First-principles data

| formula | system | method | remark | result |
|---|---|---|---|---|
| a free-standing (110) film of 6 cation layers cut from tetragonal (P42/nmc) ZrO2 | indexed on a 3.6 × 3.6 × 5.2 Å cell, with 3 H2O taken up on each face per 26 Å² cell | one-shot HSE06 on r2SCAN+rVV10 orbitals and geometries | not checked against measurements; some molecules are loosely bound and turn easily; sensitive to the arrangement of H; the k-mesh can miss a band edge | energy from the valence band maximum to the vacuum level (average of both surfaces) 6.82 eV; E_ea averaged over the two sides 0.94 eV; calculated bandgap (counting any surface states) 5.88 eV |
| a-HfO2 (6.7 OH/nm²) | inhibitor layer of iodoethane (bound by EtI → C2H5* + I*), cell footprint 1.19 nm² | r2SCAN+rVV10 | this method missed its lab check on layers' densities and losses; one patch of a glass that a learned potential made | ΔE_rxn per added molecule, 0 → 0.8 nm⁻² -1.44 eV; ΔE_rxn per added molecule, 0.8 → 1.7 nm⁻² -1.23 eV; ΔE_rxn per added molecule, 1.7 → 2.5 nm⁻² -0.17 eV |
| SiH(NMe2)3 adsorbed on a free monolayer of MoS2, with one top S in 16 missing | molecular adsorption, coverage 0.72 nm⁻² | r2SCAN+rVV10 | the gap nearly closes, so it's sensitive to the cell and method | shortest nonbonded H···S distance between adsorbate H and surface S 2.80 Å |
| interstitial hydrogen in amorphous indium gallium oxide (In:Ga = 1:5) | independent structural model 3 with 180 atoms | HSE06 (relaxed in HSE06) | a learned potential made the glass; not checked against measurements; the RPA puts such levels lower in energy | depth of the (+1/-1) level below the conduction band edge with each charge state at its most stable site and only the hydride counted at -1 -0.86 eV; depth of the thermodynamic transition level ε(+1/-1) below the CBM, using the most stable site for each charge -0.67 eV |